Computed values

When the reaction Zn(C2H5)2* → Zn(C2H5)* + C2H5* on Mo(110) precovered with 10.7 F per nm² (1.12 nm² cell) is calculated with r²SCAN+rVV10//rev-vdW-DF2 (remark: the same calculation in rev-vdW-DF2 missed its lab check on clean surfaces' barriers; the layer rearranges into a higher form than its reference, and a lower one may exist; an adsorbed state may be short-lived; the layer has a lower arrangement that the search missed; no saddle, as the path falls straight to the products), the energy of the highest point on the proposed path relative to the adsorbed reactant is 0.11 eV.